TiSi4C5 in R3m was studied in PET-MAD-S 1.6+D3(BJ) (machine-learned potential), where its lowest ω_opt(Γ) (< 0 if imaginary) equals 121.2 cm⁻¹.

ordered Ge0.75Si0.25 in P-6m2, hexagonal (+1% strain applied along the [0001] axis) was studied in GFN1-xTB (tight binding), where its lowest ω_opt(Γ) (< 0 if imaginary) equals 44.40 cm⁻¹.

InBSb2 in P3m1, trigonal was studied in PET-OMat-S (machine-learned potential), where its lowest ω_opt(Γ) (< 0 if imaginary) equals 38.72 cm⁻¹.

Within SevenNet-l3i5+D3(BJ) (machine-learned potential), InGaS3 in R3c, rhombohedral ((0001) plane strained biaxially by +3%, remaining dimensions unchanged) is found to have a lowest ω_opt(Γ) (< 0 if imaginary) of 33.22 cm⁻¹.

Within PET-OMat-S (machine-learned potential), CuPt-ordered InGaAs2 in R3m (+4.5% biaxial strain in the (0001) plane) is found to have a lowest ω_opt(Γ) (< 0 if imaginary) of 46.62 cm⁻¹.

Within PW91, ZrHfO4 in P-4m2 (at 12 GPa) is found to have a lowest ω_opt(Γ) (< 0 if imaginary) of 126.0 cm⁻¹.

When unstrained Ta2O5 (phase not stated) is measured, the electronic permittivity is 4.84 (refractive index squared) and the refractive index is 2.24 (single crystal, at 514.5 nm). Within PBE, Ta2O5 (tantalum(V) oxide) in Cmmm, orthorhombic ((100) plane strained biaxially by +2%, remaining dimensions unchanged) is found to have a lowest ω_opt(Γ) (< 0 if imaginary) of -207.7 cm⁻¹, an average electronic part of the relative permittivity of 5.570 and a n∞ (orientational average) of 2.360.

As measured, BaZrO3 (Pm-3m) at ambient pressure has an electronic permittivity of 4. Within LDA, cubic barium zirconium oxide in Pm-3m, cubic (under 4.5 GPa pressure) is found to have a lowest ω_opt(Γ) (< 0 if imaginary) of 111.5 cm⁻¹, an average electronic part of the relative permittivity of 4.927, a n∞ (orientational average) of 2.220 and a linear birefringence (e-ray index minus o-ray index) of 0.000.